When C15H12O2 [P21] is calculated with r²SCAN+rVV10, the nearest neighbours (C–H) is 1.08 Å, the nearest neighbours (C–O) is 1.21 Å and the nearest neighbours (C–C) is 1.39 Å.